compound; symmetry; case; functional; remark; result
monoclinic HfO2(001) on amorphous SiO2; -; "Hf atom (bonded to 5 O at 1.94 to 2.21 Å; 2.7 Å from the defect's centre; 1.3 Å into the monoclinic HfO2 from the interface) at interstitial H (charge +1; 0.5 Å into the amorphous SiO2 from the interface) in a stack"; r2SCAN ΔSCF on HSE06 geometries; "atoms' shifts narrowly missed their lab check; one small model of the interface; the frozen core made Hf's shifts 21% too large in test molecules"; Hf 4f core-level shift relative to the same atom in the defect-free structure 1.01 eV
amorphous HfO2 on monolayer WS2; -; "Hf atom (bonded to 6 O at 2.00 to 2.43 Å and 1 Cl at 2.44 Å; bonded to the added Cl; 2.6 Å into the amorphous HfO2 from the interface) at an O dangling bond (backed by two Hf) with Cl in place of the O (charge 0; 1.0 Å into the amorphous HfO2 from the interface) in a stack"; PBEsol ΔSCF on HSE06+D3(BJ) geometries; "atoms' shifts narrowly missed their lab check; one small model of the interface; the frozen core made Hf's shifts 21% too large in test molecules"; "Hf 4f core-level shift relative to the same atom in the defect-free structure -0.12 eV; initial-state contribution to the Hf 4f core-level shift relative to the same atom without the defect -0.04 eV; core-hole screening contribution to the Hf 4f shift with respect to the same atom in the absence of the defect -0.08 eV"
amorphous HfO2 on amorphous InGaZn4O7; -; "Hf atom (bonded to 6 O at 1.96 to 2.26 Å; 3.0 Å from the defect's centre; 3.0 Å into the amorphous HfO2 from the interface) at an O vacancy with added 2 H (charge +4; 1.8 Å into the amorphous HfO2 from the interface) in a stack"; PBEsol ΔSCF on HSE06 geometries; "atoms' shifts narrowly missed their lab check; one small model of the interface; includes a wider rearrangement of the stack; the passivant doesn't stay bonded at the defect; the frozen core made Hf's shifts 21% too large in test molecules"; "Hf 4f core-level shift relative to the same atom in the defect-free structure 0.84 eV; initial-state contribution to the Hf 4f core-level shift relative to the same atom without the defect 0.82 eV; core-hole screening contribution to the Hf 4f shift with respect to the same atom in the absence of the defect 0.02 eV"
orthorhombic Hf0.5Zr0.5O2(100) on amorphous SiO2; -; "Hf atom (bonded to 1 N at 2.00 Å and 5 O at 2.00 to 2.31 Å; bonded to the added N; 0.6 Å into the orthorhombic Hf0.5Zr0.5O2 from the interface) at an O vacancy with added N (charge -1; 0.8 Å into the orthorhombic Hf0.5Zr0.5O2 from the interface) in a stack"; HSE06 ΔSCF; "atoms' shifts narrowly missed their lab check; one small model of the interface; the alloy is an ordered stand-in; the frozen core made Hf's shifts 21% too large in test molecules"; Hf 4f core-level shift relative to the same atom in the defect-free structure -1.00 eV
(010)-oriented monoclinic HfO2 between two (001)-oriented TiN electrodes with O added at an areal density of 3.7 nm⁻²; -; "Hf atom (bonded to 7 O at 2.15 to 2.28 Å and 1 N at 2.19 Å; bonded to the added N; 3.1 Å into the monoclinic HfO2(010) from the electrode's outer plane) at N on O's site (2.1 Å into the monoclinic HfO2(010) from the electrode's outer plane) in a stack"; r2SCAN ΔSCF; "atoms' shifts narrowly missed their lab check; one small model of the interface; without the defect, a final state screened by an electron from the metal, up to 1 eV under the poorly screened one; the frozen core made Hf's shifts 21% too large in test molecules"; Hf 4f core-level shift relative to the same atom in the defect-free structure -0.21 eV
TaN(001)/m-HfO2(001)/TaN(001) stack; -; "Hf atom (bonded to 4 O at 1.94 to 2.16 Å and 1 N at 2.02 Å; 2.0 Å from the defect's centre; 2.9 Å into the monoclinic HfO2(001) from the electrode's outer plane) at an O vacancy (2.0 Å into the monoclinic HfO2(001) from the electrode's outer plane) in a stack"; r2SCAN ΔSCF; "atoms' shifts narrowly missed their lab check; one small model of the interface; the stack has a lower, rebuilt form; atoms move off their sites; without the defect, a final state screened by an electron from the metal, up to 1 eV under the poorly screened one; a final state screened by an electron from the metal, up to 1 eV under the poorly screened one; the frozen core made Hf's shifts 21% too large in test molecules"; Hf 4f core-level shift relative to the same atom in the defect-free structure -0.19 eV
all-amorphous HfO2-on-Al2O3 stack; -; "Hf atom (bonded to 6 O at 1.92 to 2.23 Å; 3.0 Å from the defect's centre; 5.9 Å into the amorphous HfO2 from the other interface) at interstitial H (charge +1; 4.7 Å into the amorphous HfO2 from the interface) in a stack"; PBEsol ΔSCF on HSE06 geometries; "atoms' shifts narrowly missed their lab check; one small model of the interface; the frozen core made Hf's shifts 21% too large in test molecules"; "Hf 4f core-level shift relative to the same atom in the defect-free structure 0.14 eV; initial-state contribution to the Hf 4f core-level shift relative to the same atom without the defect 0.13 eV; core-hole screening contribution to the Hf 4f shift with respect to the same atom in the absence of the defect 0.01 eV"
monoclinic HfO2; P21/c; C on O's site next to interstitial Cu, charge -1, on the O site with 4 Hf at 2.14 to 2.25 Å, atom: Hf with 6 O at 2.10 to 2.38 Å, 1 C at 2.16 Å and 1 Cu at 2.57 Å, 2.2 Å from the defect; r2SCAN ΔSCF; "such values missed their lab check, which had only other elements; the frozen core may make Hf's shifts 10 to 20% too large"; "ΔBE(Hf 4f) vs. defect-free bulk -1.23 eV; Hf 4f BE shift due to initial-state effects, relative to the perfect lattice -0.86 eV; final-state contribution to the Hf 4f core-level shift relative to the perfect crystal -0.37 eV"
monoclinic HfO2(010) with molybdenum(110) top and bottom electrodes; -; "Hf atom (bonded to 6 O at 2.10 to 2.29 Å and 1 N at 2.20 Å; bonded to the added N; 2.9 Å into the monoclinic HfO2(010) from the electrode's outer plane) at N on O's site (1.4 Å outside the electrode's outer plane) in a stack"; r2SCAN ΔSCF; "atoms' shifts narrowly missed their lab check; one small model of the interface; without the defect, a final state screened by an electron from the metal, up to 1 eV under the poorly screened one; a final state screened by an electron from the metal, up to 1 eV under the poorly screened one; the frozen core made Hf's shifts 21% too large in test molecules"; Hf 4f core-level shift relative to the same atom in the defect-free structure -0.27 eV
beta-Si3N4; P63/m; Hf on Si's site next to a vacancy of N, charge +3, on the N site with 3 Si at 1.73 Å, atom: Hf with 6 N at 1.98 to 2.94 Å, part of the defect; r2SCAN ΔSCF; "such values missed their lab check, which had only other elements; the frozen core may make Hf's shifts 10 to 20% too large"; "Hf 4f XPS chemical shift vs. Hf on the Si site (q = 0) 2.87 eV; initial-state contribution to the Hf 4f core-level shift relative to substitutional Hf on the Si site in charge state 0 3.05 eV; core-hole screening contribution to the Hf 4f binding-energy shift with respect to substitutional Hf_Si with charge 0 -0.18 eV"
HfO2/SiO2 on Si(110); -; "Hf atom (bonded to 5 O at 2.00 to 2.07 Å; 2.7 Å from the defect's centre; 2.1 Å into the amorphous HfO2 from the SiO2/HfO2 interface nearest the channel's lower face) at interstitial H (charge +1; 2.4 Å into the amorphous HfO2 from the SiO2/HfO2 interface nearest the channel's lower face) in a stack"; HSE06 ΔSCF; "atoms' shifts narrowly missed their lab check; one small model of the interface; without the defect, a final state kept from drawing electrons into an empty level; a final state kept from drawing electrons into an empty level; the frozen core made Hf's shifts 21% too large in test molecules"; Hf 4f core-level shift relative to the same atom in the defect-free structure 0.69 eV
Hf0.5Zr0.5O2 on Si(001) with an interfacial SiO2 layer; -; "Hf atom (bonded to 1 H at 1.86 Å and 6 O at 2.00 to 2.52 Å; bonded to the added H; 0.9 Å into the amorphous SiO2 from the SiO2/Hf0.5Zr0.5O2 interface nearest the channel's lower face) at interstitial H (charge -1; 1.8 Å into the amorphous SiO2 from the SiO2/Hf0.5Zr0.5O2 interface nearest the channel's lower face) in a stack"; r2SCAN ΔSCF on HSE06 geometries; "atoms' shifts narrowly missed their lab check; one small model of the interface; without the defect, a final state kept from drawing electrons into an empty level; a final state kept from drawing electrons into an empty level; the frozen core made Hf's shifts 21% too large in test molecules"; Hf 4f core-level shift relative to the same atom in the defect-free structure -1.09 eV
β-gallia; C2/m, monoclinic; Be_Ga–Hf_Ga pair, charge 0, on the Ga site with 6 O at 1.94 to 2.08 Å and the Ga site with 4 O at 1.84 to 1.87 Å, atom: Hf with 6 O at 1.97 to 2.25 Å, part of the defect; HSE06 ΔSCF on r2SCAN geometries; "such values missed their lab check, which had only other elements; the frozen core may make Hf's shifts 10 to 20% too large"; Hf 4f XPS chemical shift vs. Hf on the Ga site (q = +1) -0.47 eV
all-amorphous HfO2-on-In3GaZn2O8 stack; -; "Hf atom (bonded to 6 O at 1.98 to 2.26 Å; 2.6 Å from the defect's centre; 3.0 Å into the amorphous HfO2 from the interface) at interstitial H (charge +1; 0.7 Å into the amorphous HfO2 from the interface) in a stack"; PBEsol ΔSCF on HSE06 geometries; "atoms' shifts narrowly missed their lab check; one small model of the interface; the frozen core made Hf's shifts 21% too large in test molecules"; "Hf 4f core-level shift relative to the same atom in the defect-free structure 0.33 eV; initial-state contribution to the Hf 4f core-level shift relative to the same atom without the defect 0.31 eV; core-hole screening contribution to the Hf 4f shift with respect to the same atom in the absence of the defect 0.02 eV"
HZO; Pc, monoclinic; La_Hf–Y_Zr pair, polar orthorhombic phase, Hf and Zr in alternate (001) planes, charge 0, atom: Hf with 8 O at 1.99 to 2.64 Å, 3.4 Å from the defect; r2SCAN ΔSCF; "such values missed their lab check, which had only other elements; the frozen core may make Hf's shifts 10 to 20% too large"; "ΔBE(Hf 4f) vs. defect-free bulk -0.01 eV; Hf 4f BE shift due to initial-state effects, relative to the perfect lattice -0.02 eV; final-state contribution to the Hf 4f core-level shift relative to the perfect crystal 0.01 eV"
HfO2 (amorphous) on MoS2 (monolayer); -; "Hf atom (bonded to 7 O at 2.06 to 2.27 Å; 3.0 Å from the defect's centre; 2.9 Å into the amorphous HfO2 from the interface) at interstitial H (charge +1; 5.4 Å into the amorphous HfO2 from the interface) in a stack"; PBEsol ΔSCF on HSE06+D3(BJ) geometries; "atoms' shifts narrowly missed their lab check; one small model of the interface; the frozen core made Hf's shifts 21% too large in test molecules"; "ΔEB(Hf 4f) referenced to the average line position inside the a-HfO2 layer without the defect 0.09 eV; Hf 4f ΔBE (initial-state part, ref. mean BE inside a-HfO2 without the defect) 0.11 eV; core-hole relaxation contribution to the Hf 4f chemical shift vs. the defect-free a-HfO2 interior average -0.02 eV"